Calculated properties

According to DFT (r2SCAN), hexagonal SrInGe [P63/mmc, No. 194] has an average volume of strontium atoms by Bader partitioning of 20.8 Å3, an average volume of indium atoms by Bader partitioning of 29.9 Å3 and an average volume of germanium atoms by Bader partitioning of 33.9 Å3.
At the DFT (r2SCAN) level, orthorhombic V2Ru3Pd3 [Pmmm, No. 47] shows an average volume of vanadium atoms by Bader partitioning of 9.4 Å3, an average volume of ruthenium atoms by Bader partitioning of 15.3 Å3 and an average volume of palladium atoms by Bader partitioning of 15.1 Å3.
According to DFT (r2SCAN), rhombohedral BaNiIr2 [R-3m, No. 166] has an average volume of barium atoms by Bader partitioning of 28.7 Å3, an average volume of nickel atoms by Bader partitioning of 16.3 Å3 and an average volume of iridium atoms by Bader partitioning of 23.4 Å3.
At the r²SCAN+rVV10 level, Ba2CrS3 [Pnma] shows an average volume of barium atoms by Bader partitioning of 26.7 Å3, an average volume of chromium atoms by Bader partitioning of 13.6 Å3 and an average volume of sulfur atoms by Bader partitioning of 31.1 Å3.